First-principles data

Crystal; Space group; Case; Functional; Result
Cs3OI; Pm-3m; -; SevenNet-0 (machine-learned potential); "longitudinal speed of sound in a polycrystal 2.331 km/s; transverse speed of sound in a polycrystal 1.286 km/s; elastic Debye temperature 123.1 K"
Ti10CdIn; C2/m; -2% uniaxial strain along [100]; DFT (LDA); volume 17 Å³ per atom